Simulation summary

Formula & System & Functional & Remark & Result \\
\hline
bare Si(100), with buckled dimers (p(2×2)) & etch step (*Si)2(*SiF)SiF → the surface without it + SiF2(g) (SiF2 leaving, with its neighbour's F; once the site has reacted with 1 F2), 1.18 nm² cell & RPBE//r²SCAN+rVV10 & r2SCAN+rVV10 missed its lab check on barriers; for the first to leave a perfect terrace; it's only for a move to another site; its electronic state is in doubt; the saddle may be that of another motion & energy barrier 3.50 eV; Ea,rev (from an intermediate) 2.06 eV \\
low-cristobalite SiO2(101) with 4.9 F per nm² & ligand transfer F* + Al(CH3)3 → CH3* + AlF(CH3)2, which hands CH3 to a top Si atom (originally bonded to 3 O and 1 F), periodic surface cell, 1.63 nm² in area & ωB97M-V//r²SCAN+rVV10 with a CCSD(T) cluster correction & r2SCAN+rVV10 missed its lab check on barriers; a higher saddle may lie on the way & Ea from the adsorbed state 0.72 eV; transition-state energy vs. reactants at infinite separation 0.26 eV; reverse barrier from the adsorbed products 1.66 eV; effective barrier including desorption, defined as the largest rise from any state to a later state 0.72 eV \\
clean InN(11-20) & reaction Mg (adatom) + In (top layer) → Mg (top layer) + In (adatom) (an adatom's exchange into the top layer), 1.40 nm² cell & rev-vdW-DF2//r²SCAN+rVV10 & not checked against measurements & activation energy Ea 0.38 eV; ΔE‡_rev 1.58 eV \\
amorphous HfO2 with 6.7×10¹⁴ OH/cm² & reaction C4H9S* + H* → BuSH at a full inhibitor layer of butanethiol (bound by BuSH + OH* → C4H9S* + H2O; 3.3 per nm²), 1.19 nm² of surface per supercell & ωB97M-V//r²SCAN+rVV10 & r2SCAN+rVV10 missed its lab check on layers' densities and losses; one patch of a glass that a learned potential made & reaction barrier 1.11 eV; ΔE_rxn (adsorbed products) 1.05 eV; reaction energy with products at infinite separation 2.51 eV; desorption energy of the gaseous by-product 1.46 eV \\